Calculated properties

When Zr(cyclo[C(CH3)CHCCHCH])(MeCp) adsorbed on Al-terminated D023-ZrAl3(110) is calculated with r2SCAN+rVV10//rev-vdW-DF2 (remark: the same calculation in rev-vdW-DF2 missed its lab check; an adsorbate's ring lies on the surface, and has nearly left its metal), the reaction energy of formation from solid zirconium, gaseous CH<sub>4</sub> and gaseous H<sub>2</sub> is 10.91 eV.
We ran r2SCAN+rVV10//rev-vdW-DF2 on atomic Ti adsorbed on Al-terminated γ-TiAl(110) precovered with 17.5 Al per nm² (A = 1.37 nm²) (remark: the same calculation in rev-vdW-DF2 missed its lab check on clean surfaces; the slab's lower magnetic state isn't used) and found that its formation energy referenced to solid Ti is 0.82 eV.
When CH3CCHC adsorbed on Rh(100) is calculated with r2SCAN+rVV10//rev-vdW-DF2 (remark: the same calculation in rev-vdW-DF2 missed its lab check), the ΔE<sub>form</sub> (ref. CH<sub>4</sub>(g) and H<sub>2</sub>(g)) is 3.59 eV.
When interstitial H near the interface of Hf0.5Zr0.5O2/SiO2 on Si(001) (1.7 Å into the amorphous SiO2 from interface 2, the first interface of SiO2 with Hf0.5Zr0.5O2, bonded to 1 O at charge +1, bonded to 2 Hf at charge -1, Fermi level at the VBM of Si, against H2 molecules) is calculated with r²SCAN (remark: one site in one model; not checked against measurements), the ΔE<sub>f</sub>, charge state +1 is 0.09 eV and the ΔE<sub>f</sub>, charge state 0 is 2.41 eV.
When CH<sub>2</sub>NC on the Si/Ti-terminated C54 TiSi<sub>2</sub>(131) surface (a < b < c setting) is calculated with r2SCAN+rVV10//rev-vdW-DF2 (remark: the same calculation in rev-vdW-DF2 missed its lab check), the ΔE<sub>f</sub> (vs. CH<sub>4</sub>(g), NH<sub>3</sub>(g), H<sub>2</sub>(g)) is 3.12 eV.
When the SiH<sub>2</sub>CH<sub>3</sub> adsorbate on the Si termination of NiSi<sub>2</sub>(111) with an existing CH<sub>2</sub>CHCH<sub>2</sub> adlayer (5.2 CH<sub>2</sub>CHCH<sub>2</sub> nm⁻²) (A = 1.15 nm²) is calculated with optB88-vdW//rev-vdW-DF2 (remark: the same calculation in rev-vdW-DF2 missed its lab check on clean surfaces; the surface itself rearranges; the layer has a lower arrangement that the search missed; the search may have missed a lower arrangement of the layer), the ΔE<sub>f</sub> (vs. CH<sub>4</sub>(g), SiH<sub>4</sub>(g), H<sub>2</sub>(g)) is 0.21 eV and the shift in adsorption energy vs. the clean surface (positive if weaker) is 0.74 eV.
We ran r2SCAN+rVV10//rev-vdW-DF2 on the SiH<sub>2</sub>Cl adsorbate on the Si termination of Mo<sub>3</sub>Si(110) with an existing CO adlayer (3.0 CO nm⁻²) (A = 1.35 nm²) (remark: the same calculation in rev-vdW-DF2 missed its lab check on clean surfaces) and found that its ΔE<sub>f</sub> (vs. SiH<sub>4</sub>(g), HCl(g), H<sub>2</sub>(g)) is -2.05 eV and its shift in adsorption energy vs. the clean surface (positive if weaker) is -0.03 eV.
We ran RPBE//rev-vdW-DF2 on CH<sub>3</sub>CHI on the (111) surface of iridium precovered with 2.9 CH<sub>2</sub>CHCH<sub>2</sub> species per nm² (A = 1.03 nm²) (remark: the same calculation in rev-vdW-DF2 missed its lab check on clean surfaces) and found that its ΔE<sub>f</sub> (vs. CH<sub>4</sub>(g), HI(g), H<sub>2</sub>(g)) is 2.90 eV.